Calculated properties

## half-Heusler lithium zinc arsenide
r2SCAN meta-GGA results
electron DOS mass m_de: 0.093 m_0
effective conduction band density of states (300 K): 7.1e+17 per cm³
energy difference between the first and second conduction bands: 2.27 eV
valence-band hole effective mass: 0.35 m_0
effective hole mass for density of states calculations: 1.2 m_0
VB effective density of states at room temperature: 3.4e+19 per cm³

## orthorhombic IrCeSb [Pnma], Mössbauer hyperfine parameters of 193Ir
r2SCAN meta-GGA results
Ir Mössbauer isomer shift with respect to iridium metal: -0.01 mm/s

## monoclinic CuIr2Rh6 [C2/m]
r2SCAN meta-GGA results
plasma frequency: 4.31 eV
v_F,rms: 2.80 ×10⁵ m/s
ρ_0λ product: 8.26 ×10⁻¹⁶ Ω m²
ħω_p,min: 4.15 eV
maximum plasma energy ħω_p: 4.56 eV
ρλ along the most favorable axis: 7.67 ×10⁻¹⁶ Ω m²

## Ti5Co [P63/mmc]
r2SCAN meta-GGA results
Curie point temperature: 53 K
molecular-field ordering temperature: 64 K
T_CW: 64 K
magnon energy bandwidth: 120 meV